Simulation summary

compound, symmetry, case, theory, result
Ti2Cr2AlC3, #194, "manganese on the chromium site, 25% Mn substitution", DFT (r2SCAN), a-axis lattice constant 2.988 angstrom; mean dopant–neighbour distance over the 3 closest atoms 1.961 angstrom; lattice volume change on a per-atom basis -1.158 %
RhTeBr, -, "S substituting for Br in a sheet, 1 in 12", hybrid DFT (HSE06), a-axis lattice constant 3.736 angstrom; lattice parameter b 6.722 angstrom; vertical distance between the top and bottom atoms 3.016 angstrom; mean dopant–neighbour distance over the 3 closest atoms 2.337 angstrom; relative change in area per atom -0.258 %
CaPt2O4, P42/mmc, "Pb substituting for Pt, 1 in 8", DFT (r2SCAN), a-axis lattice constant 5.797 angstrom; unit-cell parameter c 5.720 angstrom; mean dopant–neighbour distance over the 4 closest atoms 2.164 angstrom; lattice volume change on a per-atom basis 4.094 %
TiNi3Si8, #166, "germanium on the silicon site (site 1 of 4), 12.5% Ge substitution", DFT (r2SCAN), a-axis lattice constant 3.741 angstrom; unit-cell parameter c 42.05 angstrom; mean dopant–neighbour distance over the 10 closest atoms 2.595 angstrom; lattice volume change on a per-atom basis 2.522 %
LiBa2ReN4, #11, "lutetium on the barium site (4-fold site), substitution level 1/8", DFT (r2SCAN), a-axis lattice constant 6.465 angstrom; lattice parameter b 5.989 angstrom; unit-cell parameter c 7.299 angstrom; mean dopant–neighbour distance over the 4 closest atoms 2.381 angstrom; lattice volume change on a per-atom basis -3.293 %
BaMgZnGa2, #119, "aluminum on the gallium site, 10% Al substitution", DFT (r2SCAN), a-axis lattice constant 4.592 angstrom; unit-cell parameter c 11.29 angstrom; mean dopant–neighbour distance over the 5 closest atoms 2.742 angstrom; lattice volume change on a per-atom basis 0.531 %
Mg8SiGe3, Pm-3m, -, DFT (r2SCAN), a-axis lattice constant 6.347 angstrom
Al4P3As, #25, "germanium on the aluminum site (next to 4 P), substitution level 1/16", DFT (r2SCAN), a-axis lattice constant 3.919 angstrom; lattice parameter b 7.821 angstrom; unit-cell parameter c 5.526 angstrom; mean dopant–neighbour distance over the 4 closest atoms 2.430 angstrom; lattice volume change on a per-atom basis 0.309 %